Task: estimate the ωB97M-V//r²SCAN+rVV10 result for the reaction O-H* + WF6 → O-WF5* + HF at a full inhibitor layer of (dimethylamino)trimethylsilane (bound by SiMe3(NMe2) + H* → SiC3H9* + C2H7N; 2.8 per nm²), less one molecule per cell, on amorphous SiO2 surface with an OH density of 4.1 nm⁻² (1.45 nm² cell) (remark: not checked against measurements; one patch of a glass that a learned potential made; the slab has a lower form).
Answer: transition-state energy (relative to the separated reactants) 0.67 eV, activation barrier (from the adsorbed state) 1.07 eV, shift of the transition-state energy by the inhibitor (inhibited less uninhibited surface, each at its best site) 0.58 eV, reaction energy (from the separated reactants to the adsorbed products) 0.10 eV and reaction energy (from the separated reactants to the separated products) 0.09 eV

Q: What does r²SCAN+rVV10 give for the reaction MoF6 → MoF5* + F* at a full inhibitor layer of butylphosphonic acid (bound by BuPO3H2 + OH* → PC4H10O3* + H2O; 5.4 per nm²) on amorphous Al2O3 surface with an OH density of 7.2 nm⁻² (1.11 nm² cell) (remark: not checked against measurements; from a constrained structure, not a true saddle; one patch of a glass that a learned potential made; the reference layer relaxed to a lower form; the slab has a lower form)?
A: The transition-state energy (relative to the separated reactants) is 5.01 eV, the activation barrier (from the adsorbed state) is 5.40 eV and the shift of the transition-state energy by the inhibitor (inhibited less uninhibited surface, each at its best site) is 6.81 eV.

Q: What does rev-vdW-DF2//r²SCAN+rVV10 give for the reaction Hf(OtBu)4 → C16H35HfO4* + H* (by C-H scission; Hf(OtBu)4 = tetrakis(tert-butoxo)hafnium) at a full inhibitor layer of aniline (bound by aniline → C6H6N* + ½ H2; 5.4 per nm²) on Cu(111) (clean surface) (1.48 nm² cell) (remark: not checked against measurements; a surface atom is drawn up, over an unknown barrier; from a constrained structure, not a true saddle)?
A: The transition-state energy (relative to the separated reactants) is 2.86 eV, the activation barrier (from the adsorbed state) is 3.50 eV and the shift of the transition-state energy by the inhibitor (inhibited less uninhibited surface, each at its best site) is 2.39 eV.

Q: What does ωB97M-V//r²SCAN+rVV10 give for the reaction [C5H7O2]* + HfCp(OMe)3 → OMe* + [C5H7O2]Hf(C5H5)(OMe)2 (HfCp(OMe)3 = (cyclopentadienyl)trimethoxohafnium) at a full inhibitor layer of acetylacetone (enol) (bound by Hacac + NH2* → C5H7O2* + NH3; 3.4 per nm²) on amorphous Si3N4 surface with 4.3 NH2 nm⁻² and 4.3 NH nm⁻² (1.16 nm² cell) (remark: not checked against measurements; from a constrained structure, not a true saddle; its edge-sharing tetrahedra may be unusually reactive; one patch of a glass that a learned potential made; the slab has a lower form)?
A: The transition-state energy (relative to the separated reactants) is 3.34 eV and the activation barrier (from the adsorbed state) is 4.27 eV.

Task: estimate the r²SCAN on r²SCAN+rVV10 geometries result for the reaction Si-O + H2 → Si-H + H-O of one molecule with one Si-O bond in amorphous SiOCN with 11% H (modelled as Si40O40N18C10H14) (at one 1.66 Å bond picked for a low product, with the attacked Si bonded to 2 O, 1 N and 1 C, and the leaving O to 2 Si at an angle of 172° to the bond) (remark: barely checked against measurements; the glass is a bond-switching model; probably about 0.2 eV too low, to judge by coupled cluster on molecules).
Answer: transition-state energy (relative to the free gas and the empty glass) 2.26 eV and activation barrier (from the molecule's lowest state beside the bond) 2.12 eV

Q: What does optB88-vdW//r²SCAN+rVV10 give for the reaction [C5H7O2]* + Zr(NMe2)4 → NMe2* + [C5H7O2]Zr(NMe2)3* (Zr(NMe2)4 = tetrakis(dimethylamido)zirconium) at a full inhibitor layer of acetylacetone (enol) (bound by Hacac → C5H7O2* + ½ H2; 3.4 per nm²) on bare TiN(100) (1.78 nm² cell) (remark: not checked against measurements; from a constrained structure, not a true saddle)?
A: The transition-state energy (relative to the separated reactants) is 3.25 eV.

Q: What does optB88-vdW//r²SCAN+rVV10 give for the reaction AlMe3 → C3H8Al* + H* (by C-H scission; AlMe3 = trimethylaluminium) at a full inhibitor layer of butanethiol (bound by BuSH → C4H9S* + ½ H2; 5.7 per nm²), less one molecule per cell, on Ru(0001) (clean surface) (1.57 nm² cell) (remark: not checked against measurements; from a constrained structure, not a true saddle; the top may be a constrained point on the way into the layer)?
A: The transition-state energy (relative to the separated reactants) is -0.17 eV and the shift of the transition-state energy by the inhibitor (inhibited less uninhibited surface, each at its best site) is 0.93 eV.

Q: What does r²SCAN+rVV10 give for the reaction [C11H19O2]* + HfCp(NMe2)3 → NMe2* + [C11H19O2]Hf(C5H5)(NMe2)2* (HfCp(NMe2)3 = (cyclopentadienyl)tris(dimethylamido)hafnium) at a full inhibitor layer of 2,2,6,6-tetramethyl-3,5-heptanedione (enol) (bound by Hthd → C11H19O2* + ½ H2; 1.3 per nm²) on W(110) (clean surface) (1.48 nm² cell) (remark: not checked against measurements; from a constrained structure, not a true saddle)?
A: The transition-state energy (relative to the separated reactants) is 5.31 eV and the activation barrier (from the adsorbed state) is 6.09 eV.